Computed values

DFT-r2SCAN gives NbWTiC3 in P3m1 (on the lattice of NbWSiC3) (remark: without LO-TO splitting) a top zone-centre optical mode of 753 cm-1.